DFT results

r2SCAN meta-GGA predicts that ScNi in Pm-3m has a root-mean-square Fermi velocity of 6.26 10⁵ m/s.
r2SCAN meta-GGA gives Fe2BeSi in P4/mmm a root-mean-square Fermi velocity of 4.51 10⁵ m/s.
r2SCAN meta-GGA gives Y5Ru2 in C2/c, monoclinic a root-mean-square Fermi velocity of 2.02 10⁵ m/s.
r2SCAN meta-GGA gives NaIr3O9 in P-3m1, trigonal a root-mean-square Fermi velocity of 3.11 10⁵ m/s.
r2SCAN+rVV10 gives La3Ac3B2N7 in Cm, monoclinic a root-mean-square Fermi velocity of 4.01 10⁵ m/s, a lowest plasma frequency of any direction of 0.47 eV, a resistivity times mean free path of 105.9 10⁻¹⁶ Ω m², a resistivity times mean free path, along the best axis of 42.5 10⁻¹⁶ Ω m², a resistivity times mean free path, along the worst axis of 731.8 10⁻¹⁶ Ω m² and a ratio of the highest to the middle plasma frequency of 2.8.
r2SCAN meta-GGA predicts that SnTaS2 in P6_3/mmc, hexagonal has a root-mean-square Fermi velocity of 8.54 10⁵ m/s.
r2SCAN meta-GGA predicts that hexagonal tungsten bronze RbW3O9 in P6/mmm, hexagonal has a root-mean-square Fermi velocity of 8.04 10⁵ m/s.
r2SCAN meta-GGA predicts that WMnP2 in P-3m1, trigonal has a root-mean-square Fermi velocity of 4.32 10⁵ m/s.
r2SCAN meta-GGA gives SnW3O9 in P6/mmm, hexagonal a root-mean-square Fermi velocity of 8.42 10⁵ m/s.
r2SCAN meta-GGA predicts that ThGeSb in P4/nmm, tetragonal has a root-mean-square Fermi velocity of 6.72 10⁵ m/s and a ratio of the highest to the lowest plasma frequency of 2.50.
r2SCAN meta-GGA predicts that Mn3GaC in Pm-3m has a root-mean-square Fermi velocity of 2.39 10⁵ m/s.
r2SCAN meta-GGA gives Rh2FeGe in I4/mmm, tetragonal a root-mean-square Fermi velocity of 7.47 10⁵ m/s.
r2SCAN meta-GGA gives Y3NiPt in R3 a root-mean-square Fermi velocity of 1.41 10⁵ m/s.
r2SCAN meta-GGA gives FeRh4Ir in P4/mmm a root-mean-square Fermi velocity of 3.89 10⁵ m/s.
r2SCAN meta-GGA gives CsRh2PbBi in P4/nmm, tetragonal a root-mean-square Fermi velocity of 5.11 10⁵ m/s and a ratio of the middle to the lowest plasma frequency of 5.2.
r2SCAN meta-GGA predicts that YNbCo2Ge2Si2 in Immm, orthorhombic has a root-mean-square Fermi velocity of 3.01 10⁵ m/s and a ratio of the highest to the lowest plasma frequency of 1.31.
r2SCAN meta-GGA gives LaMgNiAgIn2 in Cmcm, orthorhombic a root-mean-square Fermi velocity of 3.91 10⁵ m/s and a ratio of the highest to the lowest plasma frequency of 1.49.
r2SCAN meta-GGA gives ScNi3B2 in Imma, orthorhombic a root-mean-square Fermi velocity of 2.95 10⁵ m/s and a ratio of the middle to the lowest plasma frequency of 1.2.
r2SCAN meta-GGA gives monoclinic TiO a root-mean-square Fermi velocity of 1.73 10⁵ m/s.
r2SCAN meta-GGA predicts that NaNiCu3As2 in R3m, rhombohedral has a root-mean-square Fermi velocity of 4.95 10⁵ m/s and a ratio of the middle to the lowest plasma frequency of 3.2.
r2SCAN meta-GGA predicts that Zr3Ni20P6 in Fm-3m, cubic has a root-mean-square Fermi velocity of 1.37 10⁵ m/s.
r2SCAN meta-GGA predicts that RhSn4 in P3121 has a root-mean-square Fermi velocity of 3.55 10⁵ m/s.
r2SCAN meta-GGA gives Hf2CoGa8 in P4/mmm, tetragonal a root-mean-square Fermi velocity of 6.94 10⁵ m/s and a ratio of the highest to the lowest plasma frequency of 1.87.
r2SCAN meta-GGA gives beta-PdBi2 a root-mean-square Fermi velocity of 9.47 10⁵ m/s and a ratio of the middle to the lowest plasma frequency of 1.2.